{"compound": "Al₄As₃Ga₂N₃", "space_group": "#8", "system": "ε = +2% along [010], all other strain components zero", "method": "mBEEF", "near-Fermi-level density of states (DOS, window half-width ≈ 0.4 eV) [states/eV per atom]": 0.061}